Computed values

According to optB86b-vdW, F (C2/m) has a lowest q = 0 optical phonon frequency ν_opt (minus sign if imaginary) of 43.49 cm-1.

According to PBEsol+SOC, Na₃ClBr₂ (P3̄m1) has a lowest q = 0 optical phonon frequency ν_opt (minus sign if imaginary) of 61.44 cm-1.

At the DFT-PBEsol level, Hf₂GeSiO₈ (C2/m) shows a lowest q = 0 optical phonon frequency ν_opt (minus sign if imaginary) of 60.06 cm-1, a direction-averaged optical dielectric constant of 4.592 and a n_∞ (orientational average) of 2.143.

At the DFT-r2SCAN level, Ga₃AlO₄ (C2) shows a lowest q = 0 optical phonon frequency ν_opt (minus sign if imaginary) of 95.45 cm-1, a direction-averaged optical dielectric constant of 4.253 and a n_∞ (orientational average) of 2.062.